Computed values

Crystal  Space group  Method  Density of states within about 0.4 eV of the Fermi level [states/eV per atom]  Spin polarisation near the Fermi level [%]  Largest spin moment on one atom [μB]  Energy of mixing from Co3Ni and Co3Ir in the P-6m2 structure [meV/atom]
Co9NiIr2  #189  r2SCAN+rVV10  0.799  -53.10  1.956  -27.10